crystal & space group & system & method & remark & result \\
\hline
SnSr2BaC & P4/mmm, #123 & - & MACE-MPA-0 (machine-learned potential) & doubtful: it relaxed to a cell whose proportions differ from the given one's by over 8% & V/N 33.6 Å³ per atom \\
ScPd2Zn3 & P6/mmm & - & PET-MAD-S 1.6 (machine-learned potential) & - & bulk modulus 107 GPa \\
IrPS & P213, #198 & +3.6% strain along the [001] axis, no transverse cell relaxation & HSE06 & without LO-TO splitting & highest Γ-point phonon frequency 476 cm-1 \\
MoNb2CN2 & I4/mmm & - & rev-vdW-DF2 & - & DOS within ~0.2 eV of EF 0.543 states/eV per atom \\
Au2Cs6IBr3 & C2, #5 & - & PBEsol & - & G_Hill 5.07 GPa; modulus of elasticity (Hill average) 13.18 GPa; Γ-point frequency of the computational cell's topmost phonon branch 85.83 cm-1; alloy formation enthalpy from the Immm parent compounds Cs3AuI2 and Cs3AuBr2 2.263 meV atom⁻¹; Poisson's ratio (Hill) 0.300; longitudinal wave speed cL in a polycrystal 1.981 km/s \\
perovskite-type Rh3SmB & - & - & PBEsol+DMFT & - & largest lasting magnetic moment of any d shell in the paramagnetic regime 0.111 μ_B; largest instantaneous d-shell magnetic moment 1.222 μ_B; ratio of the quasiparticle effective mass to the band mass 1.192 \\
FeRb2Br4 & I4/mmm, #139 & - & PBEsol & not the ground state; without LO-TO splitting & highest Γ-point phonon frequency 166 cm-1 \\
Ti2H & C2/m & - & PBEsol & doubtful: it relaxed to a cell whose proportions differ from the given one's by over 8% & V/N 11.5 Å³ per atom \\
Mg6Ga3Si2Ge & C2 & - & PET-OMat-S (machine-learned potential) & - & G_Hill 23.69 GPa; modulus of elasticity (Hill average) 61.96 GPa; Γ-point frequency of the computational cell's topmost phonon branch 313.9 cm-1; alloy formation enthalpy from the Amm2 parent compounds Mg2GaSi and Mg2GaGe 0.806 meV atom⁻¹; Poisson's ratio (Hill) 0.307; longitudinal wave speed cL in a polycrystal 5.014 km/s \\
Sn2GaAg & P4/mmm, #123 & - & r2SCAN & - & ΔEf 0.18 eV/atom \\
AlIn2As3 & P6322 & - & PET-OMAD-S (machine-learned potential) & - & ΔEf -0.05 eV/atom \\
CsVI6 & C2/m & - & PBEsol & - & calculated bandgap 0.00 eV \\
NiTi2 & I4/mmm, #139 & ε_biax = +1.2% in the (001) plane & PBEsol & - & DOS within ~0.2 eV of EF 0.740 states/eV per atom; mean Fermi velocity ⟨vF⟩ 3.484 10⁵ m/s; strain energy per atom 1.976 meV atom⁻¹; average in-plane stress (tensile positive) 2.280 GPa \\
InAg2BS4 & I-4, #82 & biaxially strained by +3% in the (001) plane, cell otherwise fixed & GW (G0W0 from HSE06) & - & calculated bandgap 2.32 eV \\
Ge2Si2C & R3m & -1.2% biaxial strain in the (0001) plane & GFN1-xTB (tight binding) & - & V/N 17.8 Å³ per atom \\
Cd2BeSSe2 & P3m1, #156 & - & PBEsol & - & lowest zone-center optical phonon frequency (negative if imaginary) -187.3 cm-1 \\
Ga4Ba2SeS3Te4 & Pm, #6 & - & PET-MAD-S 1.6 (machine-learned potential) & - & speed of sound (shear waves, polycrystal) 1.832 km/s; Debye temperature from elastic constants 191.6 K \\
BeZnTe2 & I-42d & - & r2SCAN & - & ΔEf -0.51 eV/atom \\
Cd2YSnN & P4/mmm & - & PBEsol & - & mass per unit volume 7.487 g cm⁻³; mean NN distance 2.502 Å; a-axis length 4.613 Å; length of lattice vector c 4.652 Å; average Cd-site bond length (2 nearest neighbors) 2.307 Å \\
MnPdLaGe2 & I-4m2, #119 & external pressure of 20 GPa & r2SCAN & doubtful & lowest zone-center optical phonon frequency (negative if imaginary) 100.3 cm-1 \\
RbKGaF5 & Pmmm & - & r2SCAN & - & calculated minimum direct band gap 6.697 eV \\
Ga3InY4Se2 & Pm, #6 & - & HSE06 & - & DOS within ~0.4 eV of EF 0.196 states/eV per atom; alloy formation enthalpy from the R-3m parent compounds Y2Ga2Se and Y2In2Se 12.49 meV atom⁻¹ \\
Al2Ge2O7 & C2/m, #12 & - & r2SCAN & doubtful & directionally averaged hole effective mass (harmonic mean) 1.770 m_0 \\
HfTiV4 & F-43m & - & r2SCAN & - & calculated bandgap 0.00 eV \\
SnZnCa & C2/m, #12 & - & N12 & - & DOS within ~0.2 eV of EF 0.421 states/eV per atom \\
Co3Mo & Pm-3m, #221 & - & OFR2 & - & net magnetic moment μ 0.22 μB per atom \\
Cs2Bi2O5 & P1 & -2.25% uniaxial strain along [100] & PBEsol & without LO-TO splitting & highest Γ-point phonon frequency 543 cm-1 \\
Cs2CdS2 & Ibam & +1.6% biaxial strain in the (010) plane, other dimensions held & r2SCAN50 & - & calculated bandgap 5.56 eV \\
Ti5HfN6 & P-6m2, #187 & - & PET-MAD-S 1.6 (machine-learned potential) & - & bulk modulus 254 GPa \\
Al2In3P5 & R3m, #160 & - & r2SCAN & - & V/N 23.6 Å³ per atom \\
Al7P5As2 & R3m, #160 & - & LDA & - & conduction-band effective mass 0.32 m_0 \\
CoCu2Ba2O2Se2 & I4/mmm, #139 & - & PBEsol & without LO-TO splitting & highest Γ-point phonon frequency 446 cm-1 \\